DFT results

compound  symmetry  system  theory  remark  result
HfO2 in the tetragonal P42/nmc phase with 6.25% barium and 12.5% niobium substitution on the cation sublattice  -  stress-free, one quasi-random Hf26Nb4Ba2O64 cell  r2SCAN meta-GGA  not checked against measurements; the tetragonal cell is distorted, and is tetragonal only on average  shortest edge of the pseudocubic cell 5.075 Å; middle edge of the pseudocubic cell 5.189 Å; longest edge of the pseudocubic cell 5.438 Å
beta-silicon nitride  -  Os incorporated on the Si sublattice, charge +2, spin 1, about Cs symmetry, nucleus: N with 2 Si at 1.76 to 1.79 Å and 1 Os at 1.86 Å, 1.86 Å from the atom with the most spin, mean of 2 alike  r²SCAN on HSE06 geometries  the ground state is unsure; the sign means little, as η is near 1  quadrupole coupling eQVzz/h of ¹⁴N -1.75 MHz
clean (111) surface of aluminum  -  surface Al atom (bonded to 3 Al, and to 5 C and Pt of the adsorbate; 2.3 Å above the adsorbate-free surface's top heavy atom) beside reacted Pt(MeCp)Me3 (split into C3H9Pt (on Al) and C6H7 (on Al)), coverage 0.91 per nm²  r²SCAN+rVV10  other products may be lower  shortest bond length Al-Al 2.76 Å; longest bond length Al-Al 2.91 Å; shortest bond length Al-C (to the adsorbate) 2.25 Å; longest bond length Al-C (to the adsorbate) 2.31 Å; bond length Al-Pt (to the adsorbate) 2.62 Å
surface-hydroxylated hexagonal La2O3(0001) with a rearranged, OH-bearing structure, after replacement of 2.5 × 10¹⁴ OH/cm² with Cl  -  reaction OH(surface) + 1/2 Cl2(g) → Cl(surface) + 1/2 O2(g) + 1/2 H2(g), 1.20 nm² cell  r²SCAN+rVV10  not checked against measurements; a rebuilt layer, which a real surface needn't reach  mean reaction energy (from zero up to this coverage) 0.36 eV
monoclinic hafnium oxide  P21/c, No. 14  Ti incorporated on the Hf sublattice adjacent to Si incorporated on the Hf sublattice, charge +1, spin 1/2, about C1 symmetry, nucleus: Hf with 7 O at 2.05 to 2.23 Å, 3.71 Å from the atom with the most spin  DD-PBE0 on HSE06 geometries  a lower, rearranged state exists; the isotropic part lacks core polarization  isotropic ¹⁷⁷Hf hyperfine coupling a -8.10 MHz; axial ¹⁷⁷Hf hyperfine coupling b (A∥ = a + 2b) 0.26 MHz
intermediate in the aqueous cleavage of the Si-C bond of Si(OH)3-CF3 (a cluster model of a low-k film, as made or after a plasma) by HF2⁻  -  3 further explicit waters, etchant at 1 mol/L, associative path; at this point: adduct  ωB97M-V/SMD//B3LYP-D4  -  Si-C Wiberg bond order (bond to the leaving group) 0.59; intrinsic atomic orbital charge on the central Si 1.78 e; intrinsic atomic orbital charge on the leaving C 0.54 e; Si-F Wiberg bond order (new bond) 0.45
4H-silicon carbide  -  missing C atom adjacent to F incorporated on the C sublattice, on the hexagonal site of C and the quasi-cubic site of C, net spin 0 μB at charge +1 and 1 μB at charge 0, in a metastable form at charge 0  r²SCAN + one-dimensional multiphonon theory with HSE06 coupling  it has rearranged away from the named sites; from an extrapolated curve; such values missed their lab check badly, and real capture can be far faster  direct multiphonon capture cross-section at 300 K (electron capture at charge +1) 2.3e-14 cm²
Ta  P42/mnm  Cr on Ta's site, the lowest of the inequivalent sites  r2SCAN meta-GGA  not checked against measurements  solution energy (against bulk Cr) 0.36 eV
amorphous In-Ga-Zn oxide (In:Ga:Zn = 1:3:2)  -  In atom (with a share of the trapped electrons; neighbours O at 2.23, 2.24, 2.25, 2.25 and 2.46 Å; nearest metal Ga at 2.57 Å; 3.62 Å from the defect) at interstitial H (charge -1; as a hydroxyl; nearest metals Ga at 2.3 Å, Zn at 2.4 Å, Zn at 2.7 Å, In at 2.8 Å and Ga at 2.8 Å)  r2SCAN meta-GGA  such values missed their lab check, which had only other elements; a learned potential made the glass; metals trap two of the electrons, and in HSE06 such forms are almost never as stable as charge +1; includes a lasting rearrangement of the glass  quadrupole coupling C_Q of ¹¹⁵In -337 MHz; field-gradient asymmetry η 0.81
elementary step CH3OH* → CH3* + OH* over Al/Cu-terminated CuAl2(101) (θ phase)  -  -  harmonic transition-state theory on r²SCAN+rVV10//rev-vdW-DF2  the same calculation in rev-vdW-DF2 missed its lab check on barriers  log10 of the forward rate constant in s⁻¹ (200 °C) 1.2; log10 of the forward rate constant in s⁻¹ (300 °C) 3.2; log10 of the forward rate constant in s⁻¹ (400 °C) 4.7; log10 of the backward rate constant in s⁻¹ (300 °C, per site at unit coverages) -12.3; log10 of the reaction probability per collision from the gas (300 °C) -5.9
rutile germanium dioxide  -  interstitial Ar  r2SCAN meta-GGA  the guest may have taken a host atom's site  distance from the Ar atom to its nearest neighbour, Ge (charge +2) 2.25 Å
elementary step SiCl3F* → SiCl2F* + Cl* on the Si-terminated ZrSi2(021) surface, axes c < a < b  -  -  harmonic transition-state theory on RPBE//rev-vdW-DF2  DFT didn't follow the whole path; the reactant is unbound in this method, so this means little  log10 of the forward rate constant in s⁻¹ (200 °C) 5.5; log10 of the forward rate constant in s⁻¹ (300 °C) 6.7; log10 of the forward rate constant in s⁻¹ (400 °C) 7.5